Calculated properties

With rev-vdW-DF2, we obtain for Ge4SSe3 in Pm a formation energy from the elements of -0.3 eV atom⁻¹. With revTPSS, we obtain for ordered Ga0.2Al0.8Sb in Imm2, #44 (remark: doubtful: it includes the strain energy of another functional's geometry) a formation energy from the elements of -0.1 eV atom⁻¹. Calculations on 3R-TaS2 in R3m with optB88-vdW yield a formation energy from the elements of -1.3 eV atom⁻¹. In the lab, TaS2 (phase not stated) shows a formation enthalpy of -84.6 kcal/mol (298 K). With r²SCAN, we obtain for rhombohedral SbI3 in R-3 (remark: doubtful: it includes the strain energy of another functional's geometry) a formation energy from the elements of -0.6 eV atom⁻¹. When it is measured, the formation enthalpy is -100.4 kJ/mol (hexagonal, 298 K).